First-principles data

Within one-shot HSE06 on r²SCAN+rVV10 orbitals and geometries, an unsupported 8-cation-layer (011) slab cleaved from ferroelectric o-Hf0.5Zr0.5O2 (Pca21) (c-axis polarization, plane-by-plane Hf/Zr alternation, 1 extra Cl⁻ on the + surface and as many extra H⁺ on the − surface per 37 Å² cell) (remark: not checked against measurements; sensitive to the arrangement of H; the k-mesh can miss a band edge) is found to have an electron affinity (from the bulk band edge, polarization's positive face) of 3.75 eV and an electron affinity (from the bulk band edge, polarization's negative face) of 1.10 eV. an unsupported 8-cation-layer (101) slab cleaved from ferroelectric o-HfO2 (Pca21) (polar axis [001], H2O-covered surfaces (5 H2O/36 Å² each)) was studied in r²SCAN+rVV10 (remark: not checked against measurements; it may have no barrier to the lower form; some molecules are loosely bound and turn easily; sensitive to the arrangement of H; only metastable; the k-mesh can miss a band edge), where its electron affinity (from the bulk band edge, polarization's positive face) equals 0.97 eV and its electron affinity (from the bulk band edge, polarization's negative face) equals 4.00 eV.